DFT results

HSE06 predicts that a neutral Li vacancy (site 1 of 2) in monoclinic lithium yttrium scandium selenide Li<sub>2</sub>YScSe<sub>4</sub> (P2/m) (32-atom supercell, referenced to the pure elements) (remark: doubtful: it includes the strain energy of another functional's geometry) has a formation energy of 3.31 eV. LDA predicts that L12 Pt<sub>3</sub>Ag (remark: doubtful: it includes the strain energy of another functional's geometry) has a formation energy of 0.04 eV per atom. r2SCAN predicts that tetragonal cesium lithium cadmium telluride CsLiCdTe<sub>2</sub> (I-4m2) has a hole mass (harmonic mean over directions) of 0.536 m_e. PBEsol predicts that a substitutional Ga impurity at the Ge site in rhombohedral strontium magnesium zinc germanide SrMg<sub>2</sub>Zn<sub>2</sub>Ge<sub>2</sub> (R-3m) (1 of 8 replaced) has a density of states within about 0.4 eV of the Fermi level of 0.266 states/eV per atom. HSE06 gives rhombohedral BaAl<sub>2</sub>B<sub>2</sub>O<sub>7</sub> (R32) an onset of strong absorption (10 per μm) of 8.030 eV, a reflectance at 589 nm of 4.417 %, a refractive index at 589 nm of 1.532, an extinction coefficient at 589 nm of 0.000, a refractive index at 193 nm of 1.691 and an extinction coefficient at 193 nm of 0.003. PBEsol predicts that Hg substituting for In in Y2IrIn (P4/mmm) (1 in 8) has a substitution energy of -0.05 eV. mBEEF gives cubic calcium indium oxide Ca<sub>3</sub>InO (Pm-3m) a volume of 23.8 Å³ per atom. r2SCAN+D3(BJ)+SOC gives the (101) tetragonal intermetallic LaCu<sub>2</sub>Zn<sub>4</sub> surface (I4/mmm) (8.0 Å slab) a work function of 4.48 eV. r2SCAN predicts that a neutral Cu antisite on the Al site (next to 7 Al, 3 Cu and 2 Mo) in monoclinic intermetallic TaMoCuAl<sub>8</sub> (Cm) (periodic cell with 33 atoms) has a mean outward shift of the defect site's first shell of neighbours of -0.040 Å and a largest shift of a host atom of 0.225 Å. EAM (force field) predicts that triclinic intermetallic Co<sub>2</sub>Ni<sub>3</sub>Pt<sub>5</sub>Cu<sub>6</sub> (P1) has a shear modulus (Hill average) of 51.47 GPa, a Young's modulus (Hill average) of 140.2 GPa, a highest zone-centre vibration of the computed cell of 271.6 cm⁻¹, an energy of mixing from CoNi4Cu3 and CoPt4Cu3 in the Cm structure of -62.90 meV/atom, a Poisson's ratio (Hill average) of 0.362 and a longitudinal speed of sound in a polycrystal of 4.101 km/s. optB86b-vdW predicts that a neutral Ni antisite on the Al site (next to 6 Al, 6 Ni and 2 Rh) in orthorhombic intermetallic RhNi<sub>4</sub>CuAl<sub>6</sub> (Amm2) (24-atom supercell, referenced to the pure elements) (remark: doubtful: it includes the strain energy of another functional's geometry) has a formation energy of 1.15 eV. optB88-vdW gives a substitutional Ge impurity at the Al site (next to 4 Rh and 4 Ru) in tetragonal intermetallic RuRhCoAl<sub>3</sub> (P4mm) (1 of 12 replaced) a density of states within about 0.4 eV of the Fermi level of 0.356 states/eV per atom.